Compound, Space group, System, Functional, Remark, Result
CoMg2Sc2, "I4/mmm, no. 139", "(001) surface, 10.0 Å film", DFT-LDA, -, N(E) within ~0.2 eV of E_F 0.742 states/eV per atom; maximum spin magnetic moment on a single atom 0.000 μ_B
PdSe2, Pa-3, -, TPSS, doubtful: it includes the strain energy of another functional's geometry, formation energy -0.2 eV atom⁻¹
AsGa2Ti6, "P-62m, no. 189", -, WC, -, N(E) within ~0.4 eV of E_F 0.925 states/eV per atom
Ge3S2Se2Sn, "R3m, no. 160", "neutral antisite Sn on the Ge sublattice (Sn(Ge)) (site 3 of 3), 32-atom cell", HSE06 hybrid DFT, -, calculated E_LUMO − E_HOMO 0.188 eV
Co2SiZn, -, "(110) slab, about 11 Å thick (on the ordered crystal's own axes), with Ni for the outermost Co", HSE06 hybrid DFT, doubtful, maximum spin magnetic moment on a single atom 1.310 μ_B
C2NTa3, "Ama2, no. 40", -, rVV10, -, N(E) within ~0.4 eV of E_F 0.455 states/eV per atom
BeZnTeSe, Pmc21, -, PBEsol+D3(BJ), -, formation energy -0.4 eV atom⁻¹
ZrS3, P21/m, -, rev-vdW-DF2, -, average volume per atom 21 Å^3/atom
GeSi13C2, Cm, "P substituting for Si (site 1 of 10), 1 in 26", GGA-PBEsol, -, N(E) within ~0.4 eV of E_F 0.152 states/eV per atom
Ba3LiNb2O9, "P-3m1, no. 164", "neutral vacancy on the Ba sublattice (V(Ba)) (site 1 of 2), 45-atom cell", BEEF-vdW, -, N(E) within ~0.4 eV of E_F 0.764 states/eV per atom
Al5Ba5In, "P-6m2, no. 187", -, MS-B86bl, -, N(E) within ~0.4 eV of E_F 0.635 states/eV per atom
ordered YSe0.25S1.75, "P1, no. 1", -, SevenNet-0+D3(BJ) (machine-learned potential), -, polycrystalline shear wave velocity 2.199 km/s; Debye temperature derived from elastic moduli 259.5 K
AsBeGeP, "Cc, no. 9", "C substitutional on P (C(P)), 1 in 8", r2SCAN meta-GGA, -, a-axis lattice constant 7.402 Å; lattice parameter b 7.418 Å; unit-cell edge length c 6.405 Å; average bond length at the dopant site (4 nearest neighbors) 1.906 Å; relative change in volume per atom -3.202 %
AuCu4Mg2Zn2, Imm2, -, r2SCAN+SOC, doubtful: it includes the strain energy of another functional's geometry, "E_mix (ref. AuCu4Zn4 and AuCu4Mg4, both I4/mmm) -13.68 meV/atom"
HfSSe9Sn4, -, "Cl substitutional on Se (Cl(Se)) (site 2 of 9) in a sheet, 1 in 18", r2SCAN meta-GGA, doubtful, work function 5.3 eV
Ru6Ta5Zr, "P2/m, no. 10", -, r2SCAN meta-GGA, -, formation energy -0.4 eV atom⁻¹
AlCu3Ti2, "Cmmm, no. 65", -, GGA-PBEsol, -, average volume per atom 14 Å^3/atom
Ge3Si5Ta2Ti6, "Pm, no. 6", "Nb substitutional on Ta (Nb(Ta)) (next to 3 Ge, 5 Si, 2 Ta and 2 Ti), 1 in 4", rev-vdW-DF2, doubtful: it includes the strain energy of another functional's geometry, substitution energy -0.2 eV
Ca8Y, "I4/mmm, no. 139", -, SevenNet-0 (machine-learned potential), -, B_0 18 GPa
MoPd6Zn, P4/mmm, "Nb substituting for Mo, 1 in 4", HSE06 hybrid DFT, -, substitution energy -2.2 eV
Au2Mg2Y, "I4/mmm, no. 139", -, r2SCAN meta-GGA, -, a-axis lattice constant 4.090 Å; unit-cell edge length c 12.75 Å; mass density 8.277 g/cm^3; average nearest-neighbor distance ⟨d_NN⟩ 2.829 Å; minimum nearest-neighbour distance 2.736 Å
BeHg3S4, "Cm, no. 8", "neutral H at an interstitial site (H(i)), 32-atom cell, from the pure elements", vdW-DF3-opt2, doubtful: it includes the strain energy of another functional's geometry, formation energy 0.7 eV
Mo3Se6TaTe2, "P1, no. 1", "neutral vacancy on the Mo sublattice (V(Mo)) (site 3 of 3), 24-atom cell, from the pure elements", SevenNet-l3i5 (machine-learned potential), doubtful: it includes the strain energy of another functional's geometry, formation energy 3.1 eV
CGeSi6, "Pmm2, no. 25", -, r2SCAN meta-GGA, -, N(E) within ~0.4 eV of E_F 0.055 states/eV per atom